Calculated properties

K$_{5}$PdAuO$_{2}$ (P4/mmm, #123) / r²SCAN+rVV10 / m*$_{DOS}$ (electrons) 1.3 m_e / N$_{C}$ (300 K) 3.7e+19 cm⁻³ / ΔE to next CB 0.26 eV / hole mass 9.9 m_e / density-of-states mass m$_{d}$* for holes 17 m_e / valence band effective density of states N$_{v}$ at 300 K 1.7e+21 cm⁻³
BaCaZn$_{2}$Sn$_{2}$ (P$\bar{3}$m1, #164) / r2SCAN / elastic tensor component C$_{11}$ 112 GPa / elastic tensor component C$_{12}$ 24.4 GPa / elastic tensor component C$_{13}$ 24.0 GPa / elastic tensor component C$_{33}$ 43.2 GPa / elastic tensor component C$_{44}$ 31.9 GPa / elastic tensor component C$_{14}$ 7.5 GPa